DFT results

[r2SCAN+rVV10 shifted to the HSE06 gap] Bi4CdSe7 in P-3m1, trigonal: refractive index at 589 nm (across c) = 5.42, refractive index at 589 nm (along c) = 4.95
[r2SCAN] ZrCuSi2 in P4/nmm: resistivity times mean free path along worst axis = 23.4 ×10⁻¹⁶ Ω m²
[r2SCAN] Sc6AsSe5 in C2/m, monoclinic: states at the Fermi level per eV per atom of its element (Sc 3d) = 0.87, states at the Fermi level per eV per atom of its element (As 4s) = 0.003, states at the Fermi level per eV per atom of its element (As 4p) = 0.039, states at the Fermi level per eV per atom of its element (Se 4p) = 0.057
[r2SCAN] Rb2PbRh3F12 in R-3m, rhombohedral: nearest neighbours (Rh–F) = 1.99 Å, nearest neighbours (Pb–F) = 2.54 Å, nearest neighbours (Rb–F) = 2.77 Å
[r2SCAN] La5Co2Cu2 in Ima2, orthorhombic: volume = 25.1 Å³/atom
[r2SCAN] K2AgF5 in C2/c, monoclinic: formation energy = -2.16 eV/atom
[r2SCAN] Y2Hf4Al3N3 in C2/c, monoclinic: magnetisation = 0.025 T, spin polarisation at Fermi level = 26 %
[r2SCAN] HfZrAs in Pnma: states at the Fermi level = 0.68 per eV per atom
[r2SCAN+SOC] Sr2MgBr6 in P21/c: valence spin splitting = 0.00 meV, valence spin splitting coefficient α = 0.00 eV Å, conduction spin splitting = 0.00 meV, conduction spin splitting coefficient α = 0.00 eV Å
[r2SCAN+U] Na3Li2PuO6 in C2/m, monoclinic: energy above hull = 8 meV/atom, density = 5.20 g/cm³
[r2SCAN] Fe2RhSi in P4mm, tetragonal: electrons per atom (filled shells, Fe 3d) = 6.8, band centre from the Fermi level (filled shells, Fe 3d) = -2.80 eV, electrons per atom (filled shells, Rh 4d) = 8.5, band centre from the Fermi level (filled shells, Rh 4d) = -3.49 eV, electrons per atom (filled shells, Si 3p) = 2.9, band centre from the Fermi level (filled shells, Si 3p) = -5.15 eV
[r2SCAN] Ba2CoIrGa6 in R-3m: colour CIELAB (L*) = 76, colour CIELAB (a*) = 0.00, colour CIELAB (b*) = -1, colour CIELAB (C*) = 1
[r2SCAN] Y3Mg3N in Fd-3m, cubic: interband ε2 (3 eV) = 9.3, interband ε2 (5 eV) = 5.3
[r2SCAN] Ba3Pt8Ga in R3m, rhombohedral: absorption of a small sphere in water (400 to 700 nm) = 14 μm²/μm³, absorption of a small sphere in water (700 to 1350 nm) = 4.7 μm²/μm³
[r2SCAN+rVV10] C13H4O2S5 in P-1, triclinic: electrons per atom (filled shells, C 2p) = 2.5, band centre from the valence band top (filled shells, C 2p) = -5.67 eV, electrons per atom (filled shells, H 1s) = 0.7, band centre from the valence band top (filled shells, H 1s) = -6.31 eV, electrons per atom (filled shells, O 2p) = 4.5, band centre from the valence band top (filled shells, O 2p) = -4.24 eV
[r2SCAN] Ba2SrPt2 in C2/m, monoclinic: plasma frequency = 2.54 eV, rms Fermi velocity = 4.50 ×10⁵ m/s, resistivity times mean free path = 38.3 ×10⁻¹⁶ Ω m², lowest plasma frequency = 2.18 eV, highest plasma frequency = 3.05 eV, resistivity times mean free path along best axis = 31.1 ×10⁻¹⁶ Ω m²